HSE run on monoclinic HfO2, Se on the O site, Wyckoff position 4e, coordinated by 3 Hf and 1 O at an average distance of 2.19 Å (remark: a charge may not be stable; the host's gap may be too narrow) finished: transition level above valence band (0/-2) = 5.66 eV, transition level below conduction band (0/-2) = 0.02 eV
r²SCAN run on tetragonal (P42/nmc) ZrO2, clamped to the polar phase's (001) plane at +2% biaxial strain, in its own lowest orientation (remark: not checked against measurements; the tetragonal cell is distorted, and is tetragonal only on average) finished: shortest edge of the pseudocubic cell = 5.155 Å, middle edge of the pseudocubic cell = 5.173 Å, longest edge of the pseudocubic cell = 5.392 Å
r2SCAN+rVV10 run on adsorbed Br atom on the bare (111) surface of rhodium, coverage of 1.01 × 10¹⁴ cm⁻² finished: net Bader charge on the adsorbate = -0.28 e, work function change on adsorption = -0.13 eV, magnitude of the adsorbate's Hirshfeld spin moment = 0.00 μB
r2SCAN+rVV10 on r2SCAN geometries run on added Mo atom in a-SiOCN (11% H), averaged over the lowest-energy site in each cell (remark: not checked against measurements; the glass is a bond-switching model; inside a band) finished: transition level above valence band (+3/+2) = -0.25 eV